DFT results

Calculations on ordered Hf0.5Zr0.5Sn0.5Si0.5O4 (Pmmm, orthorhombic) with GGA-PBEsol yield a formation energy of -2.77 eV/atom. With LDA, we obtain for ZnSnO2 (P4mm) an electron effective mass m* of 0.47 m0. With GGA-PBEsol, we obtain for tetragonal PbTiO3 (P4mm) a lowest zone-center optical phonon frequency (negative if imaginary) of 89.32 1/cm, a mean high-frequency relative permittivity of 7.189, an orientationally averaged refractive index in the long-wavelength limit of 2.681 and an optical anisotropy Δn (n_e − n_o) of -0.110. When it is measured, the electronic permittivity is 7 (300 K) and the refractive index is 2.668 (ceramic, at 633 nm). With GLLB-SC, we obtain for TiSn2S5Se (P3m1, trigonal) (+2.25% uniaxial strain along [0001], other dimensions held) a calculated E_g^dir of 0.768 eV. With TPSS, we obtain for RbGeI3 (Pm-3m, cubic) (on the lattice of CsGeI3) an electron effective mass m* of 0.11 m0. Calculations on SiO2 (I-4m2, tetragonal) (-1.5% biaxial strain in the (100) plane) with GGA-PBEsol yield a calculated E_g of 5.74 eV. As measured, unstrained SiO2 (phase not stated) has a band gap of 9.1 eV (298 K). Calculations on In3Sb3SeTe8 (Cm) (-1.6% biaxial strain in the (001) plane) with PBE+D3(BJ) yield a d_max from Se to its first coordination shell of 2.736 Å and a strain along the (001) plane normal of 1.999 %. With PET-OMat-S (machine-learned potential), we obtain for ordered Ga0.25Al0.75Sb0.5As0.5 (Pm, monoclinic) (+2% uniaxial strain along [010], other dimensions held) a strain energy per atom of 3.140 meV per atom and a longitudinal stress in uniaxial tension (+) or compression (−) of 1.857 GPa. Calculations on PtCu (P3m1) (+0.75% biaxial strain in the (0001) plane) with r²SCAN yield an average DOS within approximately ±0.2 eV of the Fermi level of 0.515 states/eV per atom, a strain energy per atom of 1.811 meV per atom and a direction-averaged in-plane stress σ_ip (positive for tension) of 2.817 GPa. Calculations on HfNbAlC (P-3m1, trigonal) with PET-OMat-S (machine-learned potential) yield an atomic volume of 15.8 Å³/atom. With MACE-MPA-0 (machine-learned potential), we obtain for a two-dimensional crystal of ordered MoS0.5Se1.5 (+1.5% uniaxial strain along a shortest lattice vector) a strain energy per atom of 2.326 meV per atom and a 2D uniaxial stress σ (positive in tension) of 1.557 N/m. With GGA-PBEsol, we obtain for RuRh (C2/m, monoclinic) (remark: doubtful: it includes the strain energy of another functional's geometry) a formation energy of 0.06 eV/atom. With GGA-PBEsol, we obtain for Fe2Co3Ni3 (P-4m2, tetragonal) an atomic volume of 10.6 Å³/atom. With SevenNet-0 (machine-learned potential), we obtain for Sc3In2N5 (I4/mmm) (+2.25% uniaxial strain along [001]) a strain energy per atom of 4.305 meV per atom and a longitudinal stress in uniaxial tension (+) or compression (−) of 4.968 GPa. With r²SCAN, we obtain for MoPtNiAl3 (Amm2) (-1.2% uniaxial strain along [100]) an average DOS within approximately ±0.2 eV of the Fermi level of 0.568 states/eV per atom, a strain energy per atom of 0.907 meV per atom and a longitudinal stress in uniaxial tension (+) or compression (−) of -1.328 GPa. Calculations on LaIr3 (R-3m, rhombohedral) (at 12 GPa) with WC yield an average DOS within approximately ±0.4 eV of the Fermi level of 0.848 states/eV per atom. With PET-OMat-S (machine-learned potential), we obtain for ordered Ge0.75Si0.25 (P-4m2, tetragonal) (+1.5% uniaxial strain along [100], other dimensions held) a lowest zone-center optical phonon frequency (negative if imaginary) of 88.96 1/cm. Calculations on ordered Zr0.5Ti0.5O2 (Pmmm, orthorhombic) (+1% uniaxial strain along [001]) with r²SCAN (remark: doubtful) yield an electron effective mass m* of 1.14 m0. With PET-OMAD-S+D3(BJ) (machine-learned potential), we obtain for BiSb3Se6 (R3m, rhombohedral) an atomic volume of 25.3 Å³/atom. Calculations on MoRu3 (P-6m2, hexagonal) (+3% uniaxial strain along [11-20]) with GGA-PBE yield an average DOS within approximately ±0.2 eV of the Fermi level of 0.981 states/eV per atom, a mean magnitude of the group velocity on the Fermi surface of 4.558 10⁵ m/s, a strain energy per atom of 12.36 meV per atom and a longitudinal stress in uniaxial tension (+) or compression (−) of 9.548 GPa. Calculations on GeSiCSn (Pmm2) with r²SCAN yield a lattice parameter along the a axis of 3.179 Å, a lattice parameter b of 4.024 Å, a unit-cell parameter c of 5.647 Å, a ρ_calc of 5.320 g cm⁻³ and a mean nearest-neighbour (NN) spacing of 2.112 Å. Calculations on K2AuF5 (Cmcm, orthorhombic) with LDA (remark: doubtful) yield an electron effective mass m* of 6.51 m0. With GGA-PBE, we obtain for ZnCdSn4O6 (Cm) (+0.75% biaxial strain in the (010) plane) a m_h* (harmonic average over directions) of 1.627 m0, a strain energy per atom of 0.523 meV per atom and a direction-averaged in-plane stress σ_ip (positive for tension) of 0.750 GPa. With GFN1-xTB (tight binding), we obtain for W3MoSe8 (Pmm2) (+3% biaxial strain in the (010) plane) a m_h* (harmonic average over directions) of 0.618 m0, a strain energy per atom of 19.13 meV per atom and a direction-averaged in-plane stress σ_ip (positive for tension) of 5.128 GPa.